First-principles data

When interstitially dissolved H at the (011) twin boundary in NiSi of MnP type (solute coverage of one atom per 0.66 nm²) is calculated with DFT-r2SCAN (remark: not checked against measurements), the segregation energy from an interstitial site in bulk NiSi (negative if bound) (most stable site) is -0.12 eV.